## TaMn2 [P63/mmc]
r2SCAN results
max. atomic moment: 2.76 Bohr magnetons
μ0M: 0.00 T
magnitude of the spin polarization at the Fermi level: 0.00 %
energy of the lowest non-ferromagnetic order relative to the ferromagnetic state: -90 meV per magnetic atom

## La2SrO4 [Cmce], (100) slab
r2SCAN results
surface energy γ: 0.45 J/m2

## NiCa4O6 [R-3c]
r2SCAN results
phononic thermal conductivity κph parallel to the crystallographic a axis at 300 K from the BTE at the r2SCAN level: 4.80 W/(m K)
r2SCAN lattice thermal conductivity κL in the b direction at 300 K from the phonon Boltzmann equation: 4.80 W/(m K)
κL,c(300 K) from DFT (r2SCAN) + phonon BTE: 6.17 W/(m K)
κ-weighted median phonon MFP (r2SCAN, BTE, 300 K): 16.5 nm
directionally averaged lattice thermal conductivity κl at 300 K for a monoisotopic composition (Peierls–Boltzmann equation, r2SCAN): 5.30 W/(m K)
four-phonon (4ph) share of scattering among the phonons responsible for heat transport at 300 K from the Peierls–Boltzmann equation in r2SCAN: 6.2 %

## C14 Laves phase Cu3Mg2Si
r²SCAN, with independent particles results
imaginary part of the film's refractive index at 193 nm: 1.89
n_film(193 nm): 0.91

## AgScSe2 [P-3m1]
r2SCAN results
calculated density: 5.91 g/cm³
energy above the lowest-energy combination of other phases: -1 meV per atom
cohesive energy Ec: 4.27 eV per atom
measured: AgScSe2 (orthorhombic, AgErSe2 type, P212121): density = 5.33 g/cm³ (X-ray density)

## LaCa2N [R-3m]
r2SCAN results
atomic volume: 29.1 Å³/atom

## FeAg2I4 [I-42m]
r2SCAN results
max. atomic moment: 3.45 Bohr magnetons
μ0M: 0.00 T
energy of the lowest non-ferromagnetic order relative to the ferromagnetic state: -3 meV per magnetic atom

## Ca2LaTaO6 [Pc]
r²SCANh results
formation enthalpy: -3.46 eV per atom

## Ti3Zn2O8 [P63mc]
r²SCANh results
calculated Eg: 3.70 eV

## Ag7Cs3 [Cmmm]
r2SCAN results
formation enthalpy: 0.05 eV per atom

## Pt12Mg3Sb [P4/mmm]
r2SCAN results
shear modulus μ: 75 GPa
E: 200 GPa

## Cs2Te3 [Cmc21]
r²SCAN+rVV10 results
total magnetic moment per atom: 0.00 μ_B/atom